Calculated properties

Crystal, Case, Theory, Remark, Result
H-terminated Si(001)-(2×1), "reaction GaCH3(g) + H* → GaH(CH3)* (insertion in a surface bond) at a surface Si atom, 2.36 nm² cell", r²SCAN+rVV10, not checked against measurements, reactant adsorption energy (negative if bound) -0.68 eV; reaction energy ΔE (separated reactants → product) -1.32 eV
"hydroxylated (101) surface of α-cristobalite SiO2, 4.9 OH nm⁻², all single silanols", "reaction O-InMe2* + O3 → O-InMe(CH2-OOOH)* (oxidant's insertion; following O-H* + InMe3 → O-InMe2* + CH4; the grafted In is bonded to one O and one OH of the surface), 1.63 nm² cell", r²SCAN+rVV10, not checked against measurements; an electron probably moves on adsorption; the surface has already gained unpaired spins, adsorption energy before reaction (negative if bound) -0.82 eV